DFT results

Q: What does HISS+SOC give for the (100) face of VFr$_{2}$OF$_{5}$ (I4mm, No. 107) (12.7 Å slab) (remark: doubtful: it includes the strain energy of another functional's geometry)?
A: The surface formation energy is 0.11 J/m².

Q: What does MGGAC give for a sheet of BiSbSeTe$_{2}$?
A: The calculated maximum bandgap in the neighbourhood of the Fermi energy is 1.225 eV and the calculated occupied-unoccupied gap is 1.225 eV.